Simulation summary

(110)-oriented OsBeSi surface in I4mm, 10.5 Å thick film by TPSS → work function Φ 4.53 eV
In8CuAg3 in P422, neutral indium vacancy (VIn), 24-atom supercell, elemental reference states by r²SCAN → formation enthalpy 0.66 eV
ZrMoCN in P3, neutral Mo-on-Zr antisite (3-fold site), 36-atom cell by TPSS → electronic DOS in a window of about ±0.4 eV centered on the Fermi energy 0.400 states/eV per atom
Ti8N3O in C2/m, phosphorus-on-nitrogen substitution (PN) (site 1 of 2), 1/9 substitution by PET-OMat-S (machine-learned potential) → substitution energy E_sub 2.65 eV
Y3Au2Ag3 in P-62m, (10-10) surface, 6.4 Å film by HSE → theoretical energy gap 0.00 eV
AlIn2PAs2 in P-3m1 by HSE → electronic DOS in a window of about ±0.2 eV centered on the Fermi energy 0.402 states/eV per atom
PtSn2S2Se4 in P3m1, neutral antisite sulfur on the selenium sublattice (SSe) (site 3 of 4), 63-atom supercell, elemental reference states by rVV10 → formation enthalpy -0.11 eV
D019 yttrium trialuminide in P6_3/mmc, silicon-on-aluminum substitution (SiAl), 1/18 substitution by GGA-PBEsol → substitution energy E_sub -0.25 eV
NiSc2Li in P4/mmm by GGA-PBEsol → V/N 18.3 Å³/atom
Heusler AlCo2Ta by PBEsol+DMFT → maximum long-time d-shell magnetic moment in the paramagnetic phase 0.495 Bohr magnetons, largest instantaneous d-shell magnetic moment 1.457 Bohr magnetons, mass enhancement factor 1.901
ZnAg2SiO4 in Pc, nickel-on-silicon substitution (NiSi), 1/4 substitution by HSE → theoretical widest band gap in the vicinity of the Fermi level 1.194 eV, theoretical electronic gap between occupied and empty levels 0.534 eV, net magnetic moment of the simulation cell (spin only) 4 Bohr magnetons, maximum local spin moment 2.055 Bohr magnetons
(010)-oriented PbGe2F6 surface in C2/m, 13.9 Å thick film by HSE (remark: doubtful: it includes the strain energy of another functional's geometry) → E_surf -0.02 J m-2
(001)-oriented AlNaSe2 surface in C2/m, 16.9 Å thick film by TM (remark: doubtful: it includes the strain energy of another functional's geometry) → E_surf 0.48 J m-2
Al2ZnNi2 in P4/mbm, lithium-on-zinc substitution (LiZn), 12.5% Li-doped by HSE12s → electronic DOS in a window of about ±0.4 eV centered on the Fermi energy 0.186 states/eV per atom
AgZrHf in P4/nmm by LDA → electronic DOS in a window of about ±0.2 eV centered on the Fermi energy 0.962 states/eV per atom
MgAl2O4 spinel in Fd-3m, Mo substituting for Al, 1 in 16 by TASK (remark: doubtful: differences from other cells or methods may come from unequal k-meshes, smearings or other settings) → maximum local spin moment 2.600 Bohr magnetons